First-principles data

## rutile-phase TiO2 with 6 substitutional Sn on the Ti sublattice per 8-formula-unit supercell, one quasi-random cell, stress-free
DFT (PBEsol) results
remark: not checked against measurements
energy with respect to 0.25 rutile TiO2 + 0.75 rutile SnO2: 77.0 meV per formula unit